Calculated properties

crystal, symmetry, functional, total magnetic moment per atom [μ_B/atom]
monoclinic Sr2CoScO6, "C2/m, No. 12", r2SCAN+U, 0.20
hexagonal Ce3(BO3)2Cl3, "P63/m, No. 176", r2SCAN+U, 0.21